With HSE06, we obtain for P substituting for C, plus added H, near the SiO2/4H-SiC(11-20) interface (2.1 Å into the 4H-SiC from interface 1) (remark: one site in one model; includes a wider rearrangement of the stack; this method missed its lab check) a transition level above valence band of 4H-SiC (+2/0) of 1.01 eV.

Calculations on Rh(MeCp)(chd) adsorbed on Rh(111) precovered with 1.3 (MeCp) per nm² (1.57 nm² cell, chd: 1,3-cyclohexadiene) with optB88-vdW//rev-vdW-DF2 (remark: the same calculation in rev-vdW-DF2 missed its lab check on clean surfaces) yield an adsorption energy (negative if bound) of -1.13 eV and a change in adsorption energy from the clean surface (positive if weaker) of 0.24 eV.

With rev-vdW-DF2, we obtain for Cl adatom on the mixed Ru/Si-terminated (110) surface of CsCl-type RuSi with 13.4 O per nm² preadsorbed (0.97 nm² cell) (remark: the surface itself rearranges; the layer rearranges into a higher form than its reference, and a lower one may exist; an adsorbed state may be short-lived; the layer has a lower arrangement that the search missed; may include a further rebuilding of the surface) a shortest bond from adsorbate Cl to surface Si of 2.03 Å.

With harmonic transition-state theory on optB88-vdW//rev-vdW-DF2, we obtain for the reaction Ni(CH2CHCH2)(Cp)* → Ni(Cp)* + CH2CHCH2* on Si-terminated NiSi2(111) precovered with 15.6 Ni per nm² (1.15 nm² cell) (remark: the same calculation in rev-vdW-DF2 missed its lab check on clean surfaces' barriers; DFT didn't follow the whole path) a log10 of the forward rate constant in s⁻¹ (200 °C) of 6.6, a log10 of the forward rate constant in s⁻¹ (300 °C) of 7.8, a log10 of the forward rate constant in s⁻¹ (400 °C) of 8.6, a log10 of the backward rate constant in s⁻¹ (300 °C, per site at unit coverages) of 3.8 and a log10 of the reaction probability per collision from the gas (300 °C) of 0.0.

With r2SCAN+rVV10, we obtain for a Cl atom (in Cl2P; bonded to P, and to Hf of the surface) of reacted PCl3 (split into Cl2P (on Hf and O) and Cl (on Hf)) on hydroxylated (-111) surface of monoclinic HfO2 with 2.3 terminal and 2.3 bridging OH groups per nm² (coverage 0.76 per nm²) (remark: other products may be lower) a bond length Cl-P of 2.20 Å, a bond length Cl-Hf (to the surface) of 2.82 Å and a height above the adsorbate-free surface's top heavy atom of 0.9 Å.

Calculations on a nearest-neighbor H(i)–W(Hf) pair in HZO (Pc, #7) (net spin 2 μB at charge +1 and 1 μB at charge 0, in a metastable form at charge 0) with HISS (remark: the host also self-traps holes; such values missed their lab check) yield an emission width at 0 K (hole capture at charge 0) of 0.53 eV.

With r2SCAN, we obtain for C on the Si sublattice at the coincidence interface of Si-terminated CoSi2(111) against bcc Ta(110) (one solute atom per 1.22 nm², matched at 5:8 surface cells, rotated by 24.7°, Ta strained by 0.5% and -1.5%) (remark: not checked against measurements; an idealized interface, with no sites tried inside the Ta; the conductor would break within itself first) a free-surface segregation energy from a substitutional site in bulk CoSi2 (negative if bound) (solute on the CoSi2 fracture surface) of -1.07 eV.

With r2SCAN+rVV10//rev-vdW-DF2, we obtain for the decomposition of surface-bound SiH3Cl to surface-bound SiH2Cl and H on Si-terminated MnP-type RhSi(011) (b < a < c) bearing a F precoverage of 15.2 per nm² (1.58 nm² cell) (remark: the same calculation in rev-vdW-DF2 missed its lab check on clean surfaces' barriers; the surface itself rearranges; the layer rearranges into a lower form than its reference; an adsorbed state may be short-lived; the layer has a lower arrangement that the search missed; counts from the reactant's rearranged layer; the top may be too high, as its layer is in a higher form than the reactant's; may include a further rebuilding of the surface; the layer is metastable; a lower path, on which other bonds change too, may exist; only an estimate, as no saddle converged; a reactant or product has no intact minimum) an activation barrier from the adsorbed reactant of 1.67 eV.

Calculations on an O atom (bonded to 1 In, 1 Ga and 2 Zn; 2.81 Å from the defect) at an O vacancy (charge 0; the missing O was bonded to 1 In and 2 Zn; nearest metals Zn at 1.6 Å, Zn at 1.6 Å, In at 2.1 Å, Zn at 2.8 Å and In at 3.0 Å) in amorphous In-Ga-Zn oxide (In:Ga:Zn = 1:1:2) with r2SCAN (remark: not checked against measurements; a learned potential made the glass; with the core hole its sign may differ) yield an initial-state O 1s binding-energy shift (relative to its element's mean in the defect-free film) of 0.19 eV and an initial-state O 1s binding-energy shift (relative to the same atom without the defect) of 0.12 eV.

Calculations on an H atom (of a hydroxyl; nearest O at 1.013 and 1.52 Å; its O has In at 2.08 Å (which has 5 O), In at 2.32 Å (6 O), In at 2.39 Å (6 O)) at interstitial H (charge +1; as a hydroxyl; nearest metals Zn at 2.5 Å, In at 2.6 Å, In at 2.6 Å, In at 2.7 Å and In at 3.1 Å) in amorphous indium zinc oxide with an atomic In:Zn ratio of 1:1 with HSE06 on r2SCAN geometries (remark: such values missed their lab check, which had only other elements; a learned potential made the glass; includes a lasting rearrangement of the glass) yield a quadrupole coupling C_Q of ²H of 0.160 MHz and a field-gradient asymmetry η of 0.10.

With harmonic transition-state theory on rev-vdW-DF2, we obtain for loss of one H atom from adsorbed CH3CH2CH2 to the surface, forming CH3CHCH2* and H*, on Al-terminated Ni2Al3(10-11) (remark: this method missed its lab check on barriers) a log10 of the forward rate constant in s⁻¹ (200 °C) of 3.0, a log10 of the forward rate constant in s⁻¹ (300 °C) of 4.8, a log10 of the forward rate constant in s⁻¹ (400 °C) of 6.0 and a log10 of the backward rate constant in s⁻¹ (300 °C, per site at unit coverages) of 2.5.

Calculations on an O atom (bonded to 1 In and 2 Ga; 2.78 Å from the defect) at interstitial H (charge +1; as a hydroxyl; nearest metals In at 2.6 Å, Ga at 2.7 Å, In at 2.7 Å, In at 2.9 Å and In at 3.0 Å) in amorphous In-Ga-Zn-O (In:Ga:Zn = 3:1:1) with LAK on r2SCAN geometries (remark: such values missed their lab check; a learned potential made the glass) yield a quadrupole coupling C_Q of ¹⁷O of 2.77 MHz.